Computed values

crystal, space group, system, functional, remark, result, observed
MgNi2Cu3, P6/mmm, -, PET-OMat-S (machine-learned potential), -, C44 55.83 GPa; Poisson's ratio (Hill) 0.283; longitudinal wave velocity of the polycrystalline aggregate 5.415 km/s; polycrystalline transverse sound velocity 2.980 km/s; elastic-constant Debye temperature T_D 416.8 K, -
MnHfO3, R-3, -, vdW-DF-cx, -, computed E_g^dir 2.305 eV, -
Ga₂InNSb₂, "Imm2, No. 44", -, DFT-LDA, -, min. optical phonon freq. at Γ (imag. as negative) 53.51 cm-1, -
ilmenite-type zinc metatitanate, "R3̄, No. 148", -, GGA-PBEsol, -, formation energy from the elements -2.5 eV per atom, formation enthalpy -309.1 kcal/mol (298 K)
Sc₃As₂S, "Immm, No. 71", (100) in-plane biaxial strain of -2%, r²SCAN, -, min. optical phonon freq. at Γ (imag. as negative) 123.8 cm-1, -
TiPtCuAl, "F4̄3m, No. 216", -, r²SCAN, -, formation energy from the elements -0.8 eV per atom, -
V₂B₃, "Cmcm, No. 63", (001) in-plane biaxial strain of -2%, GGA-PBEsol, without LO-TO splitting, top zone-centre optical mode 995 cm-1, -
HfZrS₄, "P2/m, No. 10", [010] axis strained uniaxially by -3%, r2SCAN+D3(BJ), -, volume 22 A^3/atom, -
HfMnAu₄, "P4/mmm, No. 123", pressure: 4 GPa, MACE-MPA-0 (machine-learned potential), -, min. optical phonon freq. at Γ (imag. as negative) 62.91 cm-1, -
Ba₃In₂As₄, "C2/c, No. 15", -, GGA-PBEsol, -, computed band gap 0.7 eV, -
Na₂MgSnSe₄, "I4̄, No. 82", pressure: 2 GPa, HISS, -, computed E_g^dir 2.986 eV, -
Sc₂SeS, "R3m, No. 160", -, SCAN+rVV10, -, volume 19 A^3/atom, -
Mg₂Cd₃S₅, "Cm, No. 8", -, HSE, -, computed band gap 2.9 eV, -
PtGeSTe, "C2/m, No. 12", -, HSE, -, electronic DOS in a window of about ±0.2 eV centered on the Fermi energy 0.465 states/eV per atom, -
SrRuZnH₆, "R3m, No. 160", keeping the SrRuCdH₆ lattice, PBE0, -, computed E_g^dir 4.320 eV, -
RuRhInSn, "F4̄3m, No. 216", -, HSE, -, C44 65.70 GPa; Poisson's ratio (Hill) 0.346; longitudinal wave velocity of the polycrystalline aggregate 4.918 km/s; polycrystalline transverse sound velocity 2.388 km/s; elastic-constant Debye temperature T_D 315.2 K, -